DFT results

bare α-Al2O3(0001), surface Al atom (bonded to 6 O; 0.7 Å below the adsorbate-free surface's top heavy atom) beside the adsorbed product of the step SiMe3(NMe2) → SiMe3* + NMe2*, coverage 0.73 per nm² | PBEsol ΔSCF on r²SCAN+rVV10 geometries (remark: its lab check passed, but had no case like this; its calibration, in a metal, may not carry over; the product may have lower forms) | aluminum 2p3/2 ionisation energy referred to the adsorbate-free surface's vacuum level after calibration against a single measured line: 78.36 eV